Compound & Space group & System & Method & Result & experimental value \\
\hline
Eu$_{2}$BN$_{2}$Cl & R-3m, no. 166 & - & r2SCAN meta-GGA & mass density 5.31 g/cm3; energy relative to competing phases -31 meV/atom; atomization energy per atom 5.26 eV/atom; density of states at the Fermi level 0.04 per eV per atom & - \\
InSeCl & R3m & - & r2SCAN+rVV10 & mass density 4.77 g/cm3; energy relative to competing phases 47 meV/atom; atomization energy per atom 3.22 eV/atom & InSeCl (CdCl2 type, R-3m): density = 4.52 g/cm³ (experimental density, not X-ray) \\
Rb$_{2}$CuMgF$_{6}$ & Pmmm, no. 47 & - & r2SCAN meta-GGA & mass density 4.53 g/cm3; energy relative to competing phases 16 meV/atom; atomization energy per atom 4.18 eV/atom & - \\
KAu2Al2 & I4/mmm & - & GGA-PBE & mass density 7.11 g/cm3; atomization energy per atom 3.11 eV/atom; density of states at the Fermi level 0.48 per eV per atom & - \\
KLi$_{6}$AsSe$_{2}$ & P4/nmm, no. 129 & - & r2SCAN meta-GGA & mass density 2.83 g/cm3; energy relative to competing phases 26 meV/atom; atomization energy per atom 2.98 eV/atom & - \\
KCo2F6 & Imma & - & r2SCAN+U & mass density 3.34 g/cm3; energy relative to competing phases 42 meV/atom & - \\
Mn5P3 & Imm2 & - & r2SCAN meta-GGA & mass density 4.54 g/cm3; energy relative to competing phases 52 meV/atom; atomization energy per atom 3.79 eV/atom; density of states at the Fermi level 0.35 per eV per atom & - \\
CaRh$_{2}$As$_{2}$ & I4/mmm, no. 139 & - & r2SCAN meta-GGA & mass density 7.35 g/cm3; atomization energy per atom 4.58 eV/atom; density of states at the Fermi level 0.62 per eV per atom & - \\
Sr$_{3}$MoO$_{6}$ & P-1, no. 2 & - & r2SCAN meta-GGA & mass density 5.14 g/cm3; energy relative to competing phases 31 meV/atom; atomization energy per atom 5.65 eV/atom & - \\
Li5SiN3 & C2 & - & GGA-PBE & mass density 2.11 g/cm3; energy relative to competing phases 24 meV/atom; atomization energy per atom 3.90 eV/atom & Li5SiN3 (cubic, Ia-3): density = 2.23 g/cm³ \\
NaB3O5 & Cc & no spin & GGA-PBE & mass density 1.62 g/cm3; atomization energy per atom 6.28 eV/atom & (Na2O)0.25(B2O3)0.75 (alloy, amorphous): density = 2.266 g/cm³ (annealed glass, batch composition, Archimedes in kerosene) \\
PdRhO$_{4}$ & P2/m, no. 10 & - & r2SCAN meta-GGA & mass density 7.26 g/cm3; energy relative to competing phases 13 meV/atom; atomization energy per atom 4.17 eV/atom; density of states at the Fermi level 0.26 per eV per atom & - \\